DFT results

| crystal | space group | system | theory | result |
|---|---|---|---|---|
| TaNb$_{3}$C$_{2}$N$_{2}$ | I4/mmm, no. 139 | biaxially strained by -0.5% in the (001) plane | PET-OMat-S (machine-learned potential) | strain energy 1.255 meV/atom; average in-plane normal stress (+ tensile, − compressive) -3.605 GPa |
| SnPt$_{2}$S$_{3}$Se$_{3}$ | P3m1, no. 156 | +0.75% [11$\bar{2}$0] uniaxial strain | rev-vdW-DF2 | strain energy 0.457 meV/atom; applied uniaxial stress (σ > 0 for tension) 0.942 GPa |
| ordered Ga$_{0.5}$Al$_{0.5}$N | P3m1, no. 156 | biaxially strained by -2.4% in the (0001) plane | r²SCAN | strain energy 20.23 meV/atom; average in-plane normal stress (+ tensile, − compressive) -12.43 GPa |
| MgZn2O3 | Cm | -2% uniaxial strain along [010] | rigid-ion Morse (force field) | strain energy 1.507 meV/atom; applied uniaxial stress (σ > 0 for tension) -2.080 GPa |
| Ti2W5 | Fmmm | -1% uniaxial strain along [100] | PET-OMAD-S (machine-learned potential) | strain energy 1.037 meV/atom; applied uniaxial stress (σ > 0 for tension) -2.126 GPa |
| ordered GeS$_{0.5}$Se$_{0.5}$ | - | sheet, uniaxially strained by +4% along a shortest lattice vector | DFT-LDA | strain energy 7.022 meV/atom; uniaxial stress as force per unit width (positive for tension) 1.515 N/m |
| hexagonal-diamond Ge | - | biaxially strained by +3.6% in the (10$\bar{1}$0) plane | r²SCAN | strain energy 29.44 meV/atom; average in-plane normal stress (+ tensile, − compressive) 5.325 GPa |
| Ta2W3 | Fmmm | -1.2% biaxial strain in the (010) plane | SevenNet-0 (machine-learned potential) | strain energy 3.210 meV/atom; average in-plane normal stress (+ tensile, − compressive) -2.609 GPa |
| cubic GaSb | - | +2% biaxial strain in (001), no Poisson relaxation | GGA-PBEsol | strain energy 7.034 meV/atom; average in-plane normal stress (+ tensile, − compressive) 2.114 GPa |
| polar orthorhombic HfO$_{2}$ | Pca2$_{1}$, no. 29 | +1% [100] uniaxial strain | MACE-MPA-0 (machine-learned potential) | strain energy 1.049 meV/atom; applied uniaxial stress (σ > 0 for tension) 2.936 GPa |
| cubic In$_{2}$Ge$_{2}$O$_{7}$ | - | biaxially strained by -1% in the (110) plane | GGA-PBE | strain energy 2.083 meV/atom; average in-plane normal stress (+ tensile, − compressive) -3.096 GPa |
| Si | C2/m, no. 12 | +1.6% biaxial strain in (001), no Poisson relaxation | modified Tersoff (force field) | strain energy 6.936 meV/atom; average in-plane normal stress (+ tensile, − compressive) 3.218 GPa |
| chalcopyrite BeGeP$_{2}$ | - | ε = +3% along [001], all other strain components zero | SCAN | strain energy 8.054 meV/atom; applied uniaxial stress (σ > 0 for tension) 4.840 GPa |
| TaW$_{3}$S$_{6}$Te$_{2}$ | P$\bar{6}$m2, no. 187 | biaxially strained by +3% in the (0001) plane | PBE+D3(BJ) | strain energy 25.08 meV/atom; average in-plane normal stress (+ tensile, − compressive) 6.786 GPa |
| Fe$_{3}$Co$_{2}$Pd$_{2}$ | R3m, no. 160 | -3.6% [0001] uniaxial strain | SevenNet-0 (machine-learned potential) | strain energy 14.70 meV/atom; applied uniaxial stress (σ > 0 for tension) -9.325 GPa |
| CuNbO$_{3}$ | R$\bar{3}$c, no. 167 | biaxially strained by -1% in the (0001) plane | GGA-PBE | strain energy 2.620 meV/atom |